DFT results

Within rev-vdW-DF2, SiHCH3(ads) on the mixed Si–Ti termination of C54-TiSi2(131) (unit cell edges a < b < c) is found to have a shortest bond from adsorbate Si to surface Si of 2.35 Å, a shortest bond from adsorbate Si to surface Ti of 2.66 Å, a shortest bond from adsorbate H to surface Ti of 1.89 Å, a C-H bond length within the adsorbate of 1.10 Å, a C-Si bond length within the adsorbate of 1.89 Å and a Si-H bond length within the adsorbate of 1.68 Å.